{"compound": "isolated Li atom on suspended defect-free single-layer 2H-WSe2, strained 6% biaxially in tension", "system": "as adsorbed", "method": "r2SCAN+rVV10", "remark": "the spin state depends on the k-mesh", "Hirshfeld magnetic moment of Li [μB]": 0.00, "net spin moment [μB]": 1}